formula, symmetry, functional, result
ZnPtMo, P4mm, PET-OMAD-S (machine-learned potential), elastic constant C44 96.88 GPa; Poisson's ratio (Hill average) 0.300; longitudinal speed of sound in a polycrystal 4.722 km/s; transverse speed of sound in a polycrystal 2.523 km/s; elastic Debye temperature 344.2 K
Li3TaSe4, P-43m, PBEsol, elastic constant C44 2.61 GPa; Poisson's ratio (Hill average) 0.275; longitudinal speed of sound in a polycrystal 2.173 km/s; transverse speed of sound in a polycrystal 1.210 km/s; elastic Debye temperature 129.3 K
PdSrTe, I41md, PET-OMAD-S (machine-learned potential), elastic constant C44 17.82 GPa; Poisson's ratio (Hill average) 0.333; longitudinal speed of sound in a polycrystal 3.660 km/s; transverse speed of sound in a polycrystal 1.833 km/s; elastic Debye temperature 205.4 K
AuSrBaAs, F-43m, LDA, elastic constant C44 22.11 GPa; Poisson's ratio (Hill average) 0.277; longitudinal speed of sound in a polycrystal 3.364 km/s; transverse speed of sound in a polycrystal 1.870 km/s; elastic Debye temperature 205.2 K
Al3GaAs3Sb, P3m1, PET-MAD-S 1.6 (machine-learned potential), elastic constant C44 29.67 GPa; Poisson's ratio (Hill average) 0.262; Vickers hardness (empirical estimate) 5.349 GPa; longitudinal speed of sound in a polycrystal 5.104 km/s; transverse speed of sound in a polycrystal 2.900 km/s; elastic Debye temperature 330.5 K
K3SH, Pm-3m, PBEsol, elastic constant C44 10.37 GPa; Poisson's ratio (Hill average) 0.205; longitudinal speed of sound in a polycrystal 4.338 km/s; transverse speed of sound in a polycrystal 2.643 km/s; elastic Debye temperature 297.4 K
MgCuGa, P-62m, PET-OMat-S (machine-learned potential), elastic constant C44 34.43 GPa; Poisson's ratio (Hill average) 0.346; longitudinal speed of sound in a polycrystal 4.456 km/s; transverse speed of sound in a polycrystal 2.161 km/s; elastic Debye temperature 284.6 K
AlGa2InSb4, R3m, SevenNet-0 (machine-learned potential), elastic constant C44 13.91 GPa; Poisson's ratio (Hill average) 0.343; Vickers hardness (empirical estimate) 2.188 GPa; longitudinal speed of sound in a polycrystal 3.468 km/s; transverse speed of sound in a polycrystal 1.696 km/s; elastic Debye temperature 179.3 K